Computed values

We ran PBEsol+SOC on CsNiO₂ in Cmcm, orthorhombic (ferromagnetic (010) planes stacked antiferromagnetically) (remark: doubtful: it includes the strain energy of another functional's geometry) and found that its energy relative to the ferromagnetic start is -0.05 meV per Ni atom. When ZrSnS₂Se₂ in Cm, monoclinic (under biaxial strain of -1.5% in the (010) plane) is calculated with PET-MAD-S 1.6 (machine-learned potential), the volume is 25 Å³/atom.